Calculated properties

Compound, Symmetry, Case, Functional, ΔH_f [eV per atom]
Sc5Ge2Te2, Cmce, -, r2SCAN, -1.10
Sr3VPO8, R-3m, random alloy, r2SCAN, -3.14
Bi2OS2, #129, -, r2SCAN+rVV10, -0.79
Zr0.938Co0.062O2, #14, random solid solution, r2SCAN, -3.54
CuSc0.5Ga0.5O2, #166, random solid solution, r2SCAN, -2.02
ThCr2Si2-type BaRu2As2, -, -, r2SCAN, -0.81
6H-perovskite Ba3BiIr2O9, -, -, r2SCAN, -1.89
Mo0.75Nb0.25Se2, #160, random solid solution, r2SCAN+rVV10, -0.81